{"formula": "URh₂B₂C", "sg": "I4/mmm", "xc": "DFT-r2SCAN", "states at the Fermi level per eV per atom of its element (U 6d)": 0.25, "states at the Fermi level per eV per atom of its element (U 5f)": 0.77, "states at the Fermi level per eV per atom of its element (Rh 4d)": 0.17, "states at the Fermi level per eV per atom of its element (B 2p)": 0.050, "states at the Fermi level per eV per atom of its element (C 2p)": 0.094}
{"formula": "Ba₂SrAl₂Sn₂", "sg": "Immm", "xc": "DFT-r2SCAN", "states at the Fermi level per eV per atom of its element (Ba 5d)": 0.45, "states at the Fermi level per eV per atom of its element (Sr 4d)": 0.43, "states at the Fermi level per eV per atom of its element (Al 3p)": 0.22, "states at the Fermi level per eV per atom of its element (Sn 5s)": 0.005, "states at the Fermi level per eV per atom of its element (Sn 5p)": 0.12}
{"formula": "MgZrCdTl", "sg": "Pmmm", "xc": "DFT-r2SCAN", "states at the Fermi level per eV per atom of its element (Zr 4d)": 1.12, "states at the Fermi level per eV per atom of its element (Cd 4d)": 0.011, "states at the Fermi level per eV per atom of its element (Tl 6s)": 0.004, "states at the Fermi level per eV per atom of its element (Tl 6p)": 0.16}
{"formula": "La₅RhGe₂", "sg": "Pbam", "xc": "DFT-r2SCAN", "states at the Fermi level per eV per atom of its element (La 5d)": 0.79, "states at the Fermi level per eV per atom of its element (La 4f)": 0.072, "states at the Fermi level per eV per atom of its element (Rh 4d)": 0.15, "states at the Fermi level per eV per atom of its element (Ge 4s)": 0.006, "states at the Fermi level per eV per atom of its element (Ge 4p)": 0.17}
{"formula": "Y₂Ni₄InSi₃", "sg": "P4̄m2", "xc": "DFT-r2SCAN", "states at the Fermi level per eV per atom of its element (Y 4d)": 0.60, "states at the Fermi level per eV per atom of its element (Ni 3d)": 0.54, "states at the Fermi level per eV per atom of its element (In 5s)": 0.036, "states at the Fermi level per eV per atom of its element (In 5p)": 0.29, "states at the Fermi level per eV per atom of its element (Si 3p)": 0.34}
{"formula": "Cu₃Ti₃NbO₁₂", "sg": "R3̄", "xc": "DFT-r2SCAN", "states at the Fermi level per eV per atom of its element (Cu 3d)": 0.33, "states at the Fermi level per eV per atom of its element (Ti 3d)": 0.10, "states at the Fermi level per eV per atom of its element (Nb 4d)": 0.087, "states at the Fermi level per eV per atom of its element (O 2p)": 0.12}
{"formula": "WNiRhPt", "sg": "I4̄m2", "xc": "DFT-r2SCAN", "states at the Fermi level per eV per atom of its element (W 5d)": 0.65, "states at the Fermi level per eV per atom of its element (Ni 3d)": 0.64, "states at the Fermi level per eV per atom of its element (Rh 4d)": 0.43, "states at the Fermi level per eV per atom of its element (Pt 5d)": 0.26}
{"formula": "Tm₂Cr₂C₃", "sg": "C2/m", "xc": "DFT-r2SCAN", "states at the Fermi level per eV per atom of its element (Tm 5d)": 0.25, "states at the Fermi level per eV per atom of its element (Cr 3d)": 0.84, "states at the Fermi level per eV per atom of its element (C 2p)": 0.081}
{"formula": "CaAuIn", "sg": "P63/mmc", "xc": "DFT-r2SCAN", "states at the Fermi level per eV per atom of its element (Ca 3d)": 0.36, "states at the Fermi level per eV per atom of its element (Au 5d)": 0.073, "states at the Fermi level per eV per atom of its element (In 5s)": 0.031, "states at the Fermi level per eV per atom of its element (In 5p)": 0.65}
{"formula": "K₂Ni₁₂As₇", "sg": "P6̄", "xc": "DFT-r2SCAN", "states at the Fermi level per eV per atom of its element (Ni 3d)": 0.73, "states at the Fermi level per eV per atom of its element (As 4s)": 0.029, "states at the Fermi level per eV per atom of its element (As 4p)": 0.43}
{"formula": "CaMnTi₂N₄", "sg": "Cmcm", "xc": "DFT-r2SCAN", "states at the Fermi level per eV per atom of its element (Ca 3d)": 0.14, "states at the Fermi level per eV per atom of its element (Mn 3d)": 0.99, "states at the Fermi level per eV per atom of its element (Ti 3d)": 0.43, "states at the Fermi level per eV per atom of its element (N 2p)": 0.17}
{"formula": "Ti₂SnS₄", "sg": "C2/m", "xc": "DFT-r2SCAN", "states at the Fermi level per eV per atom of its element (Ti 3d)": 1.16, "states at the Fermi level per eV per atom of its element (Sn 5s)": 0.027, "states at the Fermi level per eV per atom of its element (Sn 5p)": 0.36, "states at the Fermi level per eV per atom of its element (S 3p)": 0.081}
{"formula": "La₆NiOs₂Br₃", "sg": "C2/m", "xc": "r²SCAN+rVV10", "states at the Fermi level per eV per atom of its element (La 5d)": 0.47, "states at the Fermi level per eV per atom of its element (La 4f)": 0.039, "states at the Fermi level per eV per atom of its element (Ni 3d)": 0.082, "states at the Fermi level per eV per atom of its element (Os 5d)": 0.083, "states at the Fermi level per eV per atom of its element (Br 4p)": 0.033}
{"formula": "Ca2AcSnN", "sg": "P4/mmm", "xc": "r²SCAN+rVV10", "states at the Fermi level per eV per atom of its element (Ca 3d)": 0.012, "states at the Fermi level per eV per atom of its element (Ac 6d)": 0.034, "states at the Fermi level per eV per atom of its element (Ac 5f)": 0.011, "states at the Fermi level per eV per atom of its element (Sn 5s)": 0.001, "states at the Fermi level per eV per atom of its element (Sn 5p)": 0.054, "states at the Fermi level per eV per atom of its element (N 2p)": 0.002}
{"formula": "NiAsTe4", "sg": "P2/m", "xc": "r²SCAN+rVV10", "states at the Fermi level per eV per atom of its element (Ni 3d)": 0.43, "states at the Fermi level per eV per atom of its element (As 4s)": 0.15, "states at the Fermi level per eV per atom of its element (As 4p)": 0.097, "states at the Fermi level per eV per atom of its element (Te 5s)": 0.015, "states at the Fermi level per eV per atom of its element (Te 5p)": 0.66}
{"formula": "Sr₂NiIr₃Si₄", "sg": "P4̄m2", "xc": "DFT-r2SCAN", "states at the Fermi level per eV per atom of its element (Sr 4d)": 0.44, "states at the Fermi level per eV per atom of its element (Ni 3d)": 0.73, "states at the Fermi level per eV per atom of its element (Ir 5d)": 0.55, "states at the Fermi level per eV per atom of its element (Si 3p)": 0.42}
{"formula": "Nb₇P₄", "sg": "C2/m", "xc": "DFT-r2SCAN", "states at the Fermi level per eV per atom of its element (Nb 4d)": 0.73, "states at the Fermi level per eV per atom of its element (P 3p)": 0.089}
{"formula": "LaZn₁₂", "sg": "I4/mmm", "xc": "DFT-r2SCAN", "states at the Fermi level per eV per atom of its element (La 5d)": 0.57, "states at the Fermi level per eV per atom of its element (La 4f)": 0.083, "states at the Fermi level per eV per atom of its element (Zn 3d)": 0.005}
{"formula": "Sr2Zn2Ge", "sg": "C2/m", "xc": "DFT-r2SCAN", "states at the Fermi level per eV per atom of its element (Sr 4d)": 0.52, "states at the Fermi level per eV per atom of its element (Zn 3d)": 0.004, "states at the Fermi level per eV per atom of its element (Ge 4s)": 0.009, "states at the Fermi level per eV per atom of its element (Ge 4p)": 0.16}
{"formula": "V₂Mo₂Al", "sg": "C2/m", "xc": "DFT-r2SCAN", "states at the Fermi level per eV per atom of its element (V 3d)": 1.28, "states at the Fermi level per eV per atom of its element (Mo 4d)": 0.69, "states at the Fermi level per eV per atom of its element (Al 3p)": 0.39}
{"formula": "Hf₂ZnAl₃", "sg": "R3̄m", "xc": "DFT-r2SCAN", "states at the Fermi level per eV per atom of its element (Hf 5d)": 0.77, "states at the Fermi level per eV per atom of its element (Zn 3d)": 0.012, "states at the Fermi level per eV per atom of its element (Al 3p)": 0.078}
{"formula": "Pd₂RhSb", "sg": "F4̄3m", "xc": "DFT-r2SCAN", "states at the Fermi level per eV per atom of its element (Pd 4d)": 0.32, "states at the Fermi level per eV per atom of its element (Rh 4d)": 0.99, "states at the Fermi level per eV per atom of its element (Sb 5s)": 0.047, "states at the Fermi level per eV per atom of its element (Sb 5p)": 0.41}
{"formula": "LiIrGa₂", "sg": "Fm3̄m", "xc": "DFT-r2SCAN", "states at the Fermi level per eV per atom of its element (Ir 5d)": 0.51, "states at the Fermi level per eV per atom of its element (Ga 4s)": 0.054, "states at the Fermi level per eV per atom of its element (Ga 4p)": 0.35}
{"formula": "La₆Au₃N₂", "sg": "I4/mmm", "xc": "DFT-r2SCAN", "states at the Fermi level per eV per atom of its element (La 5d)": 1.37, "states at the Fermi level per eV per atom of its element (La 4f)": 0.11, "states at the Fermi level per eV per atom of its element (Au 5d)": 0.096, "states at the Fermi level per eV per atom of its element (N 2p)": 0.15}
{"formula": "Fe₅Al", "sg": "Cmmm", "xc": "DFT-r2SCAN", "states at the Fermi level per eV per atom of its element (Fe 3d)": 0.49, "states at the Fermi level per eV per atom of its element (Al 3p)": 0.23}
{"formula": "Tb₄MgIr", "sg": "F4̄3m", "xc": "DFT-r2SCAN", "states at the Fermi level per eV per atom of its element (Tb 5d)": 0.92, "states at the Fermi level per eV per atom of its element (Ir 5d)": 0.14}
{"formula": "LaFe₂Ga", "sg": "Pmma", "xc": "DFT-r2SCAN", "states at the Fermi level per eV per atom of its element (La 5d)": 0.61, "states at the Fermi level per eV per atom of its element (La 4f)": 0.086, "states at the Fermi level per eV per atom of its element (Fe 3d)": 0.47, "states at the Fermi level per eV per atom of its element (Ga 4s)": 0.038, "states at the Fermi level per eV per atom of its element (Ga 4p)": 0.37}
{"formula": "BaMgIrIn2", "sg": "P4/mmm", "xc": "DFT-r2SCAN", "states at the Fermi level per eV per atom of its element (Ba 5d)": 0.94, "states at the Fermi level per eV per atom of its element (Ir 5d)": 0.48, "states at the Fermi level per eV per atom of its element (In 5s)": 0.015, "states at the Fermi level per eV per atom of its element (In 5p)": 0.31}
{"formula": "Ba2MgReO6", "sg": "Fm-3m", "xc": "DFT-r2SCAN", "states at the Fermi level per eV per atom of its element (Ba 5d)": 0.096, "states at the Fermi level per eV per atom of its element (Re 5d)": 2.16, "states at the Fermi level per eV per atom of its element (O 2p)": 0.24}
{"formula": "Ni₆GaAl₂", "sg": "P3̄m1", "xc": "DFT-r2SCAN", "states at the Fermi level per eV per atom of its element (Ni 3d)": 0.74, "states at the Fermi level per eV per atom of its element (Ga 4s)": 0.041, "states at the Fermi level per eV per atom of its element (Ga 4p)": 0.27, "states at the Fermi level per eV per atom of its element (Al 3p)": 0.23}
{"formula": "CeIrPtSi₂", "sg": "P4/nmm", "xc": "DFT-r2SCAN", "states at the Fermi level per eV per atom of its element (Ce 5d)": 0.42, "states at the Fermi level per eV per atom of its element (Ce 4f)": 0.94, "states at the Fermi level per eV per atom of its element (Ir 5d)": 0.17, "states at the Fermi level per eV per atom of its element (Pt 5d)": 0.12, "states at the Fermi level per eV per atom of its element (Si 3p)": 0.18}
{"formula": "Pd₉Bi₂Te", "sg": "P4/mmm", "xc": "DFT-r2SCAN", "states at the Fermi level per eV per atom of its element (Pd 4d)": 0.73, "states at the Fermi level per eV per atom of its element (Bi 6s)": 0.078, "states at the Fermi level per eV per atom of its element (Bi 6p)": 0.81, "states at the Fermi level per eV per atom of its element (Te 5s)": 0.064, "states at the Fermi level per eV per atom of its element (Te 5p)": 1.54}